At the GGA-PBEsol level, a silver substitutional on iridium in tetragonal Ir₂Pd in I4/mmm (biaxial ε∥ = -0.8% on (001), doping level 1/18) shows a substitution energy E_sub of 1.09 eV.
According to PBE+D3(BJ), monoclinic gallium(II) telluride has a mean interlayer spacing ⟨d⟩ of 7.274 Å.
According to revPBE, LaSnPb2 in P4/mmm (remark: doubtful: it includes the strain energy of another functional's geometry) has an enthalpy of mixing ΔH_mix from the Pm3̄m end members LaSn₃ and LaPb₃ of 6.443 meV atom⁻¹.
According to r²SCAN, a silver substitutional on lithium in wurtzite lithium bromide in P6₃mc (1-in-18 replacement) (remark: doubtful) has a unit-cell parameter a of 4.158 Å.